Calculated properties

monoclinic ordered Mg0.5Zn0.5O (space group #8) was studied in DFT-HSE06, where its calculated widest gap near the Fermi level equals 3.831 eV and its calculated gap between filled and empty levels equals 3.831 eV. In experiments on Mg0.5Zn0.5O (alloy), the band gap is 4.5 eV (film, metastable solid solution).

Within DFT (LDA), a free-standing 2D crystal of CdI2-type germanium(II) iodide (space group #164) (1 monolayer) is found to have an ionization energy of 6.21 eV.

A free-standing 2D crystal of monoclinic Br1 I1 Nb1 O1 (space group #5) (1 monolayer) was studied in DFT-HSE06, where its calculated band gap equals 1.88 eV.

Hf2CN (space group R-3m) (under -0.5% of biaxial strain in the (0001) plane ({111} on the underlying cubic axes)) was studied in DFT-PBEsol, where its lattice constant a equals 3.206 Å and its lattice constant c equals 31.57 Å.

The (001) surface of insizwaite (platinum dibismuthide) (13.4 Å slab) was studied in DFT-r2SCAN, where its density of states within about 0.2 eV of the Fermi level equals 0.355 states/eV per atom.

Within DFT-PBEsol, the (111) surface of Cu3Au-type VPt3 (6.7 Å slab) is found to have a work function of 5.36 eV.

The (010) surface of monoclinic Cd2 S1 Te2 Zn1 (space group #8) (6.6 Å slab) was studied in DFT-PBE, where its mean distance to the nearest neighbour equals 2.513 Å, its distance between the film's outermost nuclei equals 4.998 Å and its shortest distance between two atoms equals 2.273 Å.

A mercury-for-indium substitution in rhombohedral Al1 Cd1 In1 O4 (space group #160) (1 in every 4, with +1.5% equibiaxial strain parallel to (0001) in the ordered crystal's frame) was studied in DFT-PBEsol, where its lattice constant a equals 3.370 Å, its lattice constant c equals 26.83 Å, its mean distance from the doped site to its 6 nearest neighbours equals 2.305 Å and its change in volume per atom equals 0.696 %.